[TASK] oxygen vacancy with 2 incorporated hydrogen atoms near the interface of amorphous La2O3 on amorphous SiO2, z = 0.5 Å into amorphous La2O3, with z = 0 at interface 1 (remark: one site in one model; a metastable level in HSE06; includes a wider rearrangement of the stack; the same calculation in HSE06 missed its lab check): ε(+2/+1) − E_VBM, a-La2O3 = 4.41 eV